formula & space group & method & remark & energy of mixing from Rb2KAsF6 and Rb2KAsCl6 in the Fm-3m structure [meV/atom] \\
\hline
KRb₂AsCl₅F & I4mm & SevenNet-l3i5+D3(BJ) (machine-learned potential) & doubtful: the cell and its end members may not have kept one structure & -1.936 \\